Sr4Se2BrCl3 (Cm) | PBEsol | lowest zone-centre optic mode frequency (negative when imaginary) 59.08 cm⁻¹ | average high-frequency dielectric constant 3.776 | n_avg (long-wavelength limit, mean over directions) 1.943